With r2SCAN, we obtain for CrRh2S4 (P4122) a minimum Rh–S interatomic distance of 2.27 angstrom and a minimum Cr–S interatomic distance of 2.38 angstrom.